DFT results

When interstitial Fe (Fe_{i}) diffusion in Ta5N6 (P63/mcm, hexagonal) is calculated with r²SCAN, the net Bader charge of the Fe atom in the transition state is 0.79 e, the magnetic moment of Fe at the transition state is 2.49 μ_B, the saddle-point relaxation volume is 12.4 Å3 and the shortest Fe-N interatomic distance at the saddle point is 1.91 Å. When the gas-phase protolysis W(OH)2Br3 + H2O → W(OH)3Br2 + HBr is calculated with r²SCAN-D4//ωB97X-D3(BJ) (remark: the same calculation in ωB97M-V missed its lab check on activation energies; the saddle lies below the separated products; strong spin-orbit coupling is left out), the ΔH‡(298 K) relative to separated reactants on the doublet surface is -0.8 kJ mol⁻¹.